Compound  Symmetry  Method  Theoretical maximum bandgap in the neighbourhood of the Fermi energy [eV]  Theoretical energy of the lowest unoccupied state relative to the highest occupied state [eV]
ordered W0.75Mo0.25Se1.5Te0.5  Cm  HSE  1.130  1.130